Simulation summary

[r2SCAN+rVV10] CaMg8Y3 in P3m1, No. 156: DOS within ~0.4 eV of E_F = 0.858 states/eV per atom
[r²SCAN] Ni5SiSe2 in I4/mmm, No. 139, free-standing 2D crystal, 3 layers: calculated energy band gap = 0.0 eV
[r²SCAN] RaSr2F6(1 0 0) slab in I4/mmm, No. 139, 6.3 Å film: surface energy = 0.6 J/m^2
[BEEF-vdW] Pd2Te2SeS(1 0 0) slab in P2_1, No. 4, 6.1 Å film: ionisation energy = 5.2 eV
[HISS] ordered CdS0.5Se0.5(1 1 0) slab in I4_1/amd, No. 141, 5.9 Å film (remark: doubtful: this k-mesh is coarse for a metal): work function = 5.4 eV
[HSE] Ag7Au2 in C2/m, No. 12: E_form = 0.0 eV per atom
[r²SCAN] Ba5Zn4Ga(1 1 0) slab in P4/mmm, No. 123, 5.6 Å film: surface energy = 0.5 J/m^2
[r²SCAN] CoAg2Al2(1 0 0) slab in I4mm, No. 107, 11.8 Å film: DOS within ~0.2 eV of E_F = 0.366 states/eV per atom, degree of spin polarisation around E_F = -12.45 %, highest spin moment of any atom = 1.819 μ_B
[HSE] SrRhGe3(1 0 0) slab in I4mm, No. 107, 6.6 Å film: work function = 3.7 eV
[MS-PBEl] Ba2O(1 0 0) slab in P4/nmm, No. 129, 7.6 Å film: work function = 1.9 eV
[HISS+SOC] Cs2CdGeTe4(1 0 0) slab in I-42m, No. 121, 18.0 Å film: ionisation energy = 5.6 eV
[SevenNet-l3i5 (machine-learned potential)] BaGd2O4 in Fd-3m, No. 227, neutral vacancy on the Ba sublattice, 28-atom cell, from the pure elements: defect formation energy = 7.8 eV